DFT results

α-cristobalite SiO2(101) slab bearing 4.9 single silanols (≡Si-OH) per square nanometer of surface, band of the Si-O stretch of OH bonded to Hf and Si (one mode per cell) at the reacting site after the step O-HfCl3* + MeNH2 → O-HfCl2(NHMe)* + HCl (earlier: HfCl4 binds at O-H and loses Cl as HCl), 1.6 nm² cell
functional: rev-vdW-DF2
remark: not checked against measurements; the product may have lower forms
I_IR per cell (E ⊥ surface): 61 km/mol

(0001) face of beta-Si3N4 carrying 6.0 NH2 sites and 6.0 NH sites per nm², band of the antisymmetric deformation of CH3 bonded to N (mixed with the antisymmetric deformation of CH3 bonded to C; 2 modes per cell) at the reacting site after the step N-Hf(NH2)(NEtMe)2* + NH3 → N-Hf(NH2)2(NEtMe)* + HNEtMe (earlier: Hf(NEtMe)4 binds at N-H and loses NEtMe as HNEtMe, then NH3 replaces the grafted group's NEtMe with NH2, releasing HNEtMe), 1.5 nm² cell
functional: DFT (PBEsol)
remark: not checked against measurements; the product may have lower forms
I_IR per cell (E ⊥ surface): 2.6 km/mol

hydroxylated (-111) face of monoclinic-phase HfO2 with singly coordinated OH at 2.3 nm⁻² and bridging OH at 2.3 nm⁻², band of the antisymmetric deformation of CH3 bonded to In (4 modes per cell) at the reacting site after the step O-H* + InMe3 → O-InMe2* + CH4, 1.3 nm² cell
functional: DFT (PBEsol)
remark: not checked against measurements; another conformer than in r2SCAN+rVV10; noisy force constants; the product may have lower forms
I_IR per cell (E ⊥ surface): 2.3 km/mol

clean Mo(110), band of the antisymmetric Mo-N stretch of NH bonded to three Mo (the higher in wavenumber of 2 such; one mode per cell) at the reacting site after the step NH2* → NH* + H* (earlier: NH2 is adsorbed alone), 1.1 nm² cell
functional: r2SCAN+rVV10
remark: not checked against measurements; the product may have lower forms
I_IR per cell (E ⊥ surface): 0.0 km/mol

(0001)-oriented α-Al2O3 with a hydroxylated surface (15.3 bridging OH sites/nm²), band of the Al-O stretch of OH bonded to two Al and Zn (one mode per cell) at the reacting site after the step O-SiMe3* + ZnEt2 → O-ZnEt* + SiMe3Et (earlier: SiMe3(NMe2) binds at O-H and loses NMe2 as HNMe2), 1.4 nm² cell
functional: DFT (PBEsol)
remark: not checked against measurements; another conformer than in r2SCAN+rVV10; the product may have lower forms; less sure, as it couples to atoms that were held; rough, from few k-points
per-cell infrared absorption intensity summed over x and y in the surface plane: 91 km/mol

clean Ru(0001), band of the C-C stretch of CH bonded to two C and Ru (mixed with the bend of CH bonded to two C and Ru; the 3rd highest in wavenumber of 3 such; one mode per cell) at the reacting site before the step C5H5* → C5H4* + H* (earlier: Cp is adsorbed alone), 1.0 nm² cell
functional: rev-vdW-DF2
remark: not checked against measurements
I_IR per cell (E ⊥ surface): 0.0 km/mol

clean, 2×1-reconstructed (001) face of silicon, band of the Si-Si stretch of SiH bonded to two Cl and Si (mixed with the symmetric Si-Cl stretch of Cl bonded to Si; motion of the slab's own bonds; one mode per cell) at the reacting site after the step SiH2Cl2(g) → SiHCl2* + H* (at the two atoms of one dimer (bare Si and bare Si)), 2.4 nm² cell
functional: DFT (PBEsol)
remark: not checked against measurements; the product may have lower forms; rough, from few k-points
per-cell infrared absorption intensity summed over x and y in the surface plane: 2.3 km/mol

amorphous InGaZnO4 with 6.9 OH per nm², band of the antisymmetric Zn-O stretch of O bonded to two Zn and Zr (one mode per cell) at the reacting site before the step O-ZrCl3* + H2O → O-ZrCl2(OH)* + HCl (earlier: ZrCl4 binds at O-H and loses Cl as HCl), 1.2 nm² cell
functional: DFT (PBEsol)
remark: not checked against measurements; one small patch, and a learned potential made the glass; other bonds also changed, which the equation doesn't show; less sure, as it couples to atoms that were held; rough, from few k-points
per-cell infrared absorption intensity summed over x and y in the surface plane: 70 km/mol

clean Ir(111), band of the symmetric C-H stretch of CH3 bonded to C (one mode per cell) at the reacting site before the step Et* + H* → C2H6 (earlier: C2H6 dissociates at a bond to H), 1.0 nm² cell
functional: DFT (PBEsol)
remark: not checked against measurements
I_IR per cell (E ⊥ surface): 4.8 km/mol